DFT results

HSE06 run on rhombohedral SnZnTl2Br6 [R-3] finished: theoretical direct gap Eg^dir = 2.86 eV, theoretical band gap with SOC = 2.31 eV, theoretical Eg^dir (with SOC) = 2.80 eV
r²SCAN+rVV10 run on rhombohedral PaRb8O6 [R-3] finished: density of states at the Fermi energy = 0.12 per eV per atom
r2SCAN run on SbO2F [Cc] finished: formation enthalpy = -1.70 eV atom⁻¹
r2SCAN run on orthorhombic Ru6TaY5 [Immm] finished: C44 = 49.1 GPa, C55 = 84.9 GPa, C66 = 47.2 GPa
r²SCAN+U run on rhombohedral KNiC2O6 [R-3] finished: mean Bader charge on potassium atoms = 0.89 e, mean Bader charge on nickel atoms = 1.49 e, mean Bader charge on carbon atoms = 2.40 e, mean Bader charge on oxygen atoms = -1.20 e
r²SCAN+rVV10 run on tetragonal LaPb2NaS4 [I4/mmm] finished: average volume per atom = 25.5 A^3/atom
r2SCAN run on monoclinic Pd2Ca3P4 [C2/m] finished: density of states at the Fermi energy = 0.34 per eV per atom
r²SCAN shifted to the HSE06 gap run on K3Sr2TaO6 [C2/m] finished: long-wavelength refractive index = 1.81, electronic dielectric constant = 3.28, index of refraction n for 589 nm light = 1.84, birefringence Δn at long wavelengths = 0.034, Δn(589 nm) = 0.036, reciprocal dispersive power = 36
r2SCAN run on huntite-type YGa3B4O12 finished: mean Bader charge on yttrium atoms = 2.33 e, mean Bader charge on gallium atoms = 2.09 e, mean Bader charge on boron atoms = 2.43 e, mean Bader charge on oxygen atoms = -1.53 e
r2SCAN run on monoclinic Pd4Ca3Sr2 [P21/c] finished: density of states at the Fermi energy = 0.37 per eV per atom
r2SCAN run on rhombohedral NpSc3Li4Se8 [R-3m] finished: minimum lithium–selenium bond distance d_min = 2.71 angstrom, minimum scandium–selenium bond distance d_min = 2.73 angstrom, minimum neptunium–selenium bond distance d_min = 2.87 angstrom
r²SCAN+rVV10 run on SbPS [P1] finished: hole mass mh at 25 degrees from [1−11] = 0.32 m_e, hole mass mh at 11 degrees from [10−1] = 0.50 m_e, hole mass 13° off the (010) normal = 0.80 m_e
r2SCAN run on monoclinic TiSb2 [C2/m] finished: 450 nm reflectance = 50 %, 550 nm reflectance = 51 %, 633 nm reflectance = 50 %, 650 nm reflectance = 50 %
r2SCAN run on cubic IrK2RbH6 [Fm-3m] finished: energy separation ΔE to the next valence band = 0.00 eV
r²SCAN+rVV10 run on triclinic C22H28Ag2N4O10S2 [P-1] finished: compression modulus = 23 GPa
r²SCAN+rVV10 run on triclinic NH4NiMoSe4 [P1] finished: me* at 14° from a = 1.0 m_e, me* at 14° from the (010) plane normal = 3.6 m_e, me* at 4° from the ab-plane normal = 17 m_e